- wurtzite ZnO [P63mc], Ag on Zn's site next to N on O's site, charge -1, C3v symmetry, atom: the defect's N, with 3 Zn and 1 Ag as neighbours: r2SCAN meta-GGA highest local vibrational mode (LVM) frequency with only this atom allowed to move 590 1/cm, second-highest vibrational wavenumber from the single-atom partial Hessian (all other atoms frozen) 590 1/cm, single-atom vibrational frequency in the softest direction with all other atoms frozen 418 1/cm
- wurtzite beryllium monoxide [No. 186], O-site vacancy neighboring a B substitutional on Be, charge +1, C3v symmetry, atom: the defect's B, with 3 O as neighbours: HSE06 at r2SCAN's lattice highest local vibrational mode (LVM) frequency with only this atom allowed to move 756 1/cm
- cubic yttrium(III) oxide, native O interstitial neighboring a Si substitutional on Y, charge -1, C1 symmetry, atom: the defect's O, with 1 Si, 3 Y and 6 O as neighbours: r2SCAN meta-GGA highest local vibrational mode (LVM) frequency with only this atom allowed to move 804 1/cm, second-highest vibrational wavenumber from the single-atom partial Hessian (all other atoms frozen) 494 1/cm, single-atom vibrational frequency in the softest direction with all other atoms frozen 463 1/cm
- BN [F-43m], interstitial H next to interstitial H, charge 0, C3v symmetry, atom: the defect's H nearest to N, with 1 N and 1 B as neighbours: r2SCAN meta-GGA highest local vibrational mode (LVM) frequency with only this atom allowed to move 3723 1/cm, second-highest vibrational wavenumber from the single-atom partial Hessian (all other atoms frozen) 791 1/cm, single-atom vibrational frequency in the softest direction with all other atoms frozen 759 1/cm
- periclase (magnesium monoxide), O-site vacancy neighboring a B substitutional on Mg, charge +1, Cs symmetry, atom: the defect's B, with 2 O and 3 Mg as neighbours: r2SCAN meta-GGA highest local vibrational mode (LVM) frequency with only this atom allowed to move 845 1/cm, second-highest vibrational wavenumber from the single-atom partial Hessian (all other atoms frozen) 758 1/cm, single-atom vibrational frequency in the softest direction with all other atoms frozen 501 1/cm
- diamond-cubic germanium [No. 227], N substitutional neighboring a C substitutional, at the measured lattice, charge -1, C3v symmetry, atom: the defect's C, with 3 Ge as neighbours: r2SCAN meta-GGA (remark: a nearby empty level may soften the modes too much; the cell may be too small) highest local vibrational mode (LVM) frequency with only this atom allowed to move 644 1/cm, second-highest vibrational wavenumber from the single-atom partial Hessian (all other atoms frozen) 643 1/cm, single-atom vibrational frequency in the softest direction with all other atoms frozen 256 1/cm
- 4H-carborundum [No. 186], S substitutional on C neighboring a B substitutional on C, 4H polytype, charge 0, C1 but nearly Cs symmetry, atom: the defect's B, with 4 Si as neighbours: RPBE at r2SCAN's lattice highest local vibrational mode (LVM) frequency with only this atom allowed to move 853 1/cm
- hexagonal lanthanum(III) oxide, Zr substitutional on La neighboring a N substitutional on O, charge +3, at a 4-fold site of O, C1 symmetry, atom: the defect's N, with 1 O, 1 Zr and 3 La as neighbours: r2SCAN meta-GGA highest local vibrational mode (LVM) frequency with only this atom allowed to move 817 1/cm, second-highest vibrational wavenumber from the single-atom partial Hessian (all other atoms frozen) 366 1/cm, single-atom vibrational frequency in the softest direction with all other atoms frozen 283 1/cm
- monoclinic HfO2 [P21/c], Li on Hf's site, charge -1, C1 symmetry, atom: the defect's Li, with 5 O as neighbours: r2SCAN meta-GGA highest local vibrational mode (LVM) frequency with only this atom allowed to move 413 1/cm, second-highest vibrational wavenumber from the single-atom partial Hessian (all other atoms frozen) 326 1/cm, single-atom vibrational frequency in the softest direction with all other atoms frozen 257 1/cm
- alpha-aluminium oxide [No. 167], P substitutional on O, charge 0, C2 symmetry, atom: the defect's P, with 4 Al as neighbours: HSE06 at r2SCAN's lattice highest local vibrational mode (LVM) frequency with only this atom allowed to move 589 1/cm
- bixbyite indium sesquioxide, N substitutional on O neighboring a Mg substitutional on In, charge +2, C1 symmetry, atom: the defect's Mg, with 5 O and 1 N as neighbours: r2SCAN meta-GGA highest local vibrational mode (LVM) frequency with only this atom allowed to move 410 1/cm, second-highest vibrational wavenumber from the single-atom partial Hessian (all other atoms frozen) 338 1/cm, single-atom vibrational frequency in the softest direction with all other atoms frozen 330 1/cm
- wurtzite aluminium nitride, Ti substitutional on Al neighboring an O substitutional on N, charge -1, C1 symmetry, atom: the defect's O, with 3 Al and 1 Ti as neighbours: HSE06 at r2SCAN's lattice highest local vibrational mode (LVM) frequency with only this atom allowed to move 597 1/cm
- 2H-WS2 [P63/mmc], C on S's site, 2H polytype, at the measured lattice, charge -1, C3v symmetry, atom: the defect's C, with 3 W as neighbours: r2SCAN meta-GGA highest local vibrational mode (LVM) frequency with only this atom allowed to move 624 1/cm, second-highest vibrational wavenumber from the single-atom partial Hessian (all other atoms frozen) 618 1/cm, single-atom vibrational frequency in the softest direction with all other atoms frozen 603 1/cm
- monoclinic ZrO2 [P21/c], Si on Zr's site next to a vacancy of O, charge 0, at a 3-fold site of O, C1 symmetry, atom: the defect's Si, with 3 O as neighbours: r2SCAN meta-GGA highest local vibrational mode (LVM) frequency with only this atom allowed to move 492 1/cm, second-highest vibrational wavenumber from the single-atom partial Hessian (all other atoms frozen) 432 1/cm, single-atom vibrational frequency in the softest direction with all other atoms frozen 385 1/cm
- zinc-blende gallium monoarsenide [No. 216], Se substitutional on As neighboring a C substitutional on As, charge 0, Cs symmetry, atom: the defect's C, with 4 Ga as neighbours: r2SCAN meta-GGA highest local vibrational mode (LVM) frequency with only this atom allowed to move 567 1/cm, second-highest vibrational wavenumber from the single-atom partial Hessian (all other atoms frozen) 549 1/cm, single-atom vibrational frequency in the softest direction with all other atoms frozen 529 1/cm
- rhombohedral LaAlO3 [R-3c], Si on Al's site, charge +1, S6 symmetry, atom: the defect's Si, with 6 O as neighbours: RPBE at r2SCAN's lattice highest local vibrational mode (LVM) frequency with only this atom allowed to move 479 1/cm
- CuAu-type In₀.₅Ga₀.₅As, H interstitial neighboring a C substitutional on As, In and Ga in alternate (001) planes (the real alloy is mostly random), charge 0, Cs symmetry, atom: the defect's C, with 1 H, 1 Ga and 2 In as neighbours: r2SCAN meta-GGA (remark: the structure may be metastable in r2SCAN) highest local vibrational mode (LVM) frequency with only this atom allowed to move 861 1/cm, second-highest vibrational wavenumber from the single-atom partial Hessian (all other atoms frozen) 591 1/cm, single-atom vibrational frequency in the softest direction with all other atoms frozen 553 1/cm
- α-gallium mononitride, F interstitial neighboring a Cd substitutional on Ga, charge -1, C1 but nearly Cs symmetry, atom: the defect's F, with 3 Ga, 4 N and 1 Cd as neighbours: r2SCAN meta-GGA highest local vibrational mode (LVM) frequency with only this atom allowed to move 473 1/cm, second-highest vibrational wavenumber from the single-atom partial Hessian (all other atoms frozen) 433 1/cm, single-atom vibrational frequency in the softest direction with all other atoms frozen 331 1/cm
- zinc-blende AlAs [F-43m], vacancy of Al next to interstitial H, charge -2, C3v symmetry, atom: the defect's H, with 1 As as neighbours: r2SCAN meta-GGA highest local vibrational mode (LVM) frequency with only this atom allowed to move 2157 1/cm, second-highest vibrational wavenumber from the single-atom partial Hessian (all other atoms frozen) 516 1/cm, single-atom vibrational frequency in the softest direction with all other atoms frozen 515 1/cm
- beta-Ga2O3 [C2/m], Al on Ga's site next to interstitial O, charge +1, at a 6-fold site of Ga and a 3-fold site of O, C1 symmetry, atom: the defect's Al, with 6 O as neighbours: r2SCAN meta-GGA highest local vibrational mode (LVM) frequency with only this atom allowed to move 497 1/cm, second-highest vibrational wavenumber from the single-atom partial Hessian (all other atoms frozen) 423 1/cm, single-atom vibrational frequency in the softest direction with all other atoms frozen 410 1/cm
- InGaZnO₄ (indium gallium zinc oxide) [No. 10], Li substitutional on Zn, Ga and Zn ordered in rows, charge -1, Cs symmetry, atom: the defect's Li, with 4 O as neighbours: PBEsol at r2SCAN's lattice highest local vibrational mode (LVM) frequency with only this atom allowed to move 427 1/cm
- alpha-quartz GeO2 [P3121], Si on Ge's site next to Y on Ge's site, charge -1, C1 symmetry, atom: the defect's Si, with 4 O as neighbours: r2SCAN meta-GGA (remark: the structure may be metastable in r2SCAN) highest local vibrational mode (LVM) frequency with only this atom allowed to move 725 1/cm, second-highest vibrational wavenumber from the single-atom partial Hessian (all other atoms frozen) 644 1/cm, single-atom vibrational frequency in the softest direction with all other atoms frozen 620 1/cm
- 2H-molybdenum(IV) sulfide, Re substitutional on Mo neighboring a N substitutional on S, 2H polytype, at the measured lattice, charge 0, Cs symmetry, atom: the defect's N, with 1 Re and 2 Mo as neighbours: r2SCAN meta-GGA highest local vibrational mode (LVM) frequency with only this atom allowed to move 565 1/cm, second-highest vibrational wavenumber from the single-atom partial Hessian (all other atoms frozen) 543 1/cm, single-atom vibrational frequency in the softest direction with all other atoms frozen 530 1/cm
- zircon-type hafnium(IV) silicate, H interstitial neighboring a Ti substitutional on Hf, charge 0, C1 symmetry, atom: the defect's H, with 1 O as neighbours: r2SCAN meta-GGA highest local vibrational mode (LVM) frequency with only this atom allowed to move 3302 1/cm, second-highest vibrational wavenumber from the single-atom partial Hessian (all other atoms frozen) 1068 1/cm, single-atom vibrational frequency in the softest direction with all other atoms frozen 715 1/cm